Relaxed structures from a DFT study of a recoiling W atom in WS2; 2H polytype, bonded to 6 S, 150-atom cell at 0 K, at r2SCAN+rVV10's lattice, 24° from pointing at a bonded neighbour, on a line that passes 1.0 Å from the S atom 2.2 Å ahead

They can include metastable forms, forms that only their symmetry keeps from distorting, and reference structures, such as a clean host or a free molecule. Many lattices were held, and may come from another functional. Learned potentials proposed many of the starting structures, and made any amorphous part.

A supercell after a recoil (100 S and 50 W atoms), relaxed in r2SCAN:
150
Lattice="6.3462 5.4959 -12.4532 1.5865 8.2439 12.4532 15.8654 0 0" pbc="T T T"
S 11.327 6.379 -11.108
S 20.616 6.339 -11.02
S 14.397 6.404 -11.033
S 17.498 6.392 -11.019
W 9.738 7.324 -9.609
W 8.059 4.633 -9.526
W 11.226 4.587 -9.516
W 14.371 4.563 -9.481
W 17.506 4.552 -9.468
W 20.626 4.613 -9.465
W 12.818 7.318 -9.479
W 19.079 7.299 -9.454
W 15.94 7.321 -9.45
S 8.004 6.492 -8.186
S 9.608 3.695 -7.97
S 6.461 3.756 -7.959
S 12.78 3.647 -7.937
S 15.932 3.627 -7.913
S 19.086 3.629 -7.91
S 11.207 6.413 -7.949
S 14.366 6.387 -7.902
S 17.501 6.382 -7.898
S 20.641 6.392 -7.93
S 8.003 4.552 -4.851
S 9.585 7.292 -4.852
S 7.996 10.039 -4.852
S 11.175 4.546 -4.845
S 14.351 4.544 -4.828
S 17.518 4.547 -4.783
S 4.823 4.55 -4.837
S 6.406 7.293 -4.845
S 12.771 7.292 -4.835
S 15.955 7.281 -4.801
S 19.086 7.281 -4.808
S 11.181 10.04 -4.846
S 14.36 10.034 -4.829
S 17.523 10.032 -4.821
S 20.686 10.034 -4.836
W 3.258 3.621 -3.261
W 6.423 3.633 -3.286
W 9.588 3.632 -3.286
W 12.756 3.625 -3.279
W 15.92 3.612 -3.257
W 4.828 6.379 -3.271
W 8.001 6.38 -3.287
W 11.172 6.378 -3.285
W 14.35 6.376 -3.264
W 6.415 9.124 -3.282
W 9.587 9.126 -3.291
W 12.763 9.125 -3.277
W 15.937 9.122 -3.255
W 19.109 9.121 -3.259
W 17.522 6.372 -3.215
S 3.255 1.783 -1.725
S 6.429 1.802 -1.724
S 9.591 1.802 -1.721
S 12.756 1.793 -1.714
S 15.946 1.768 -1.717
S 4.854 4.55 -1.718
S 11.167 4.548 -1.723
S 14.325 4.542 -1.715
S 8.006 4.55 -1.725
S 6.423 7.297 -1.719
S 9.586 7.297 -1.727
S 12.751 7.295 -1.716
S 15.92 7.297 -1.683
S 19.125 7.298 -1.686
S 8.005 10.043 -1.727
S 11.171 10.043 -1.726
S 14.343 10.045 -1.71
S 17.524 10.046 -1.7
S 20.703 10.043 -1.713
S 17.518 4.464 -1.642
W 17.386 3.087 0.64
S 1.891 0.895 1.138
S 15.355 3.449 1.162
S 3.667 3.651 1.206
S 12.645 3.646 1.427
S 6.533 3.679 1.434
S 8.044 6.427 1.442
S 11.176 6.42 1.436
S 14.329 6.433 1.38
S 17.561 6.375 1.385
S 4.909 6.456 1.407
S 15.958 9.146 1.387
S 19.129 9.15 1.397
S 6.45 9.183 1.419
S 9.601 9.175 1.413
S 12.78 9.157 1.397
S 11.22 11.904 1.385
S 14.393 11.89 1.392
S 17.532 11.892 1.404
S 20.671 11.878 1.423
S 7.996 11.974 1.423
S 9.603 3.668 1.451
W 17.602 4.498 2.901
W 14.294 4.601 2.921
W 15.948 7.298 2.926
W 19.145 7.319 2.946
W 4.92 4.62 2.97
W 8.05 4.596 3.017
W 11.168 4.589 3.016
W 12.78 7.34 2.969
W 6.459 7.358 2.99
W 9.614 7.358 2.995
W 8.027 10.123 2.969
W 11.201 10.083 2.952
W 14.372 10.064 2.952
W 17.536 10.057 2.958
W 20.701 10.056 2.974
S 15.997 3.597 4.269
S 3.289 3.636 4.443
S 12.786 3.651 4.535
S 4.855 6.434 4.535
S 14.384 6.403 4.512
S 17.547 6.391 4.481
S 15.953 9.12 4.498
S 19.114 9.131 4.519
S 6.45 9.197 4.539
S 9.613 9.209 4.533
S 12.785 9.173 4.522
S 6.45 3.667 4.553
S 9.608 3.657 4.584
S 8.035 6.445 4.565
S 11.203 6.442 4.556
S 3.245 7.29 7.603
S 6.427 7.292 7.61
S 9.597 7.289 7.617
S 12.762 7.289 7.617
S 15.929 7.292 7.608
S 4.839 10.048 7.615
S 8.01 10.045 7.606
S 11.18 10.043 7.608
S 14.35 10.039 7.612
S 17.519 10.04 7.619
W 1.655 6.376 9.163
W 4.834 6.377 9.166
W 8.009 6.376 9.177
W 11.18 6.376 9.183
W 14.349 6.374 9.175
W 3.25 9.117 9.166
W 6.432 9.123 9.169
W 9.596 9.128 9.17
W 12.763 9.125 9.173
W 15.928 9.116 9.176
S 3.245 7.283 10.724
S 6.42 7.29 10.73
S 9.593 7.299 10.736
S 12.767 7.297 10.738
S 15.935 7.285 10.734

A supercell after a recoil (100 S and 50 W atoms), relaxed in r2SCAN:
150
Lattice="6.3462 5.4959 -12.4532 1.5865 8.2439 12.4532 15.8654 0 0" pbc="T T T"
S 7.525 5.963 -11.273
S 11.187 6.41 -11.054
S 17.5 6.349 -11.014
S 20.604 6.321 -11.012
S 14.371 6.377 -11.04
W 8.009 4.468 -9.517
W 14.358 4.545 -9.48
W 17.509 4.524 -9.453
W 11.176 4.553 -9.513
W 19.12 7.196 -9.453
W 12.793 7.308 -9.489
W 15.94 7.287 -9.462
W 9.586 7.39 -9.537
W 20.676 4.512 -9.44
S 8 6.446 -8.172
S 11.189 6.389 -7.958
S 6.436 3.637 -7.902
S 9.619 3.647 -7.927
S 12.756 3.643 -7.94
S 15.921 3.623 -7.898
S 19.093 3.607 -7.882
S 20.675 6.321 -7.924
S 14.346 6.373 -7.917
S 17.501 6.354 -7.895
S 4.821 4.561 -4.812
S 7.988 4.562 -4.817
S 11.162 4.564 -4.821
S 14.336 4.571 -4.825
S 17.522 4.571 -4.815
S 6.408 7.314 -4.834
S 9.578 7.313 -4.831
S 12.753 7.32 -4.823
S 15.927 7.323 -4.823
S 19.103 7.318 -4.831
S 7.992 10.062 -4.833
S 11.171 10.071 -4.818
S 14.339 10.077 -4.808
S 17.512 10.072 -4.819
S 20.688 10.067 -4.832
W 9.58 3.653 -3.253
W 12.752 3.65 -3.262
W 15.923 3.662 -3.264
W 4.824 6.406 -3.267
W 7.993 6.401 -3.266
W 11.166 6.399 -3.265
W 14.34 6.403 -3.265
W 17.518 6.414 -3.264
W 6.407 9.146 -3.272
W 9.579 9.146 -3.269
W 12.754 9.148 -3.256
W 15.929 9.152 -3.258
W 19.104 9.151 -3.268
W 3.234 3.668 -3.238
W 6.408 3.653 -3.242
S 6.42 1.834 -1.66
S 9.589 1.826 -1.684
S 12.749 1.821 -1.694
S 15.909 1.841 -1.696
S 4.833 4.59 -1.694
S 8 4.579 -1.693
S 11.171 4.571 -1.699
S 14.333 4.575 -1.704
S 17.506 4.587 -1.704
S 6.41 7.322 -1.707
S 9.58 7.317 -1.707
S 12.752 7.313 -1.702
S 15.925 7.321 -1.702
S 19.108 7.327 -1.705
S 7.991 10.058 -1.71
S 11.162 10.055 -1.699
S 14.342 10.055 -1.69
S 17.52 10.061 -1.699
S 20.691 10.063 -1.707
S 3.163 1.852 -1.623
W 1.895 2.4 0.661
S 16.054 3.825 1.156
S 3.461 3.971 1.236
S 9.643 3.627 1.439
S 12.832 3.572 1.439
S 6.513 3.656 1.428
S 11.211 6.357 1.432
S 14.385 6.398 1.401
S 17.59 6.503 1.364
S 12.786 9.121 1.412
S 15.962 9.149 1.408
S 19.146 9.146 1.439
S 7.949 11.757 1.441
S 11.202 11.829 1.396
S 20.686 11.838 1.449
S 14.368 11.877 1.401
S 17.533 11.866 1.42
S 4.92 6.447 1.456
S 8.054 6.384 1.463
S 6.447 9.11 1.468
S 9.615 9.099 1.453
W 14.439 4.547 2.943
W 17.61 4.655 2.865
W 8.068 4.547 3.012
W 11.246 4.521 2.989
W 4.927 4.583 2.993
W 6.474 7.306 3.038
W 9.645 7.279 3.015
W 12.798 7.293 2.968
W 15.983 7.312 2.954
W 19.146 7.325 2.995
W 8.027 10.01 3.032
W 11.213 10.032 2.984
W 14.368 10.047 2.966
W 17.537 10.047 2.989
W 20.711 10.028 3.02
S 16.021 3.571 4.285
S 12.885 3.598 4.511
S 3.258 3.665 4.465
S 14.399 6.357 4.498
S 17.552 6.385 4.523
S 12.803 9.12 4.537
S 15.946 9.127 4.532
S 6.467 3.617 4.557
S 9.658 3.618 4.56
S 4.869 6.385 4.576
S 8.068 6.368 4.586
S 11.249 6.353 4.552
S 6.44 9.128 4.602
S 9.649 9.116 4.573
S 19.115 9.134 4.569
S 3.238 7.32 7.64
S 12.75 7.318 7.637
S 15.924 7.319 7.628
S 11.157 10.061 7.648
S 14.336 10.061 7.635
S 17.511 10.062 7.642
S 6.413 7.34 7.672
S 9.575 7.324 7.657
S 4.825 10.059 7.693
S 7.977 10.053 7.675
W 1.642 6.396 9.187
W 4.822 6.401 9.205
W 7.995 6.402 9.221
W 11.17 6.402 9.203
W 14.341 6.399 9.19
W 3.214 9.14 9.215
W 9.581 9.15 9.223
W 12.752 9.148 9.201
W 15.917 9.144 9.197
W 6.406 9.148 9.262
S 3.221 7.292 10.753
S 6.403 7.298 10.791
S 9.589 7.312 10.777
S 12.761 7.314 10.759
S 15.923 7.309 10.755
